{"formula": "Ge(100)-(2×1), with one Cl on each dimer atom", "case": "recoil ejection of GeCl from the surface, kick 50° from the outward normal at a random open azimuth to the group GeCl as a whole, which has 3 Ge-Ge bonds to the surface and whose Ge lies 2.03 Å below the highest atom, 1.28 nm² cell at 0 K", "xc": "r²SCAN", "remark": "Bader's method divides the host's own bonds unreliably", "q_Bader of the kicked Ge (before the kick) [e]": 0.48, "average QTAIM charge of the Ge atoms directly bonded to it before the impulse [e]": 0.15}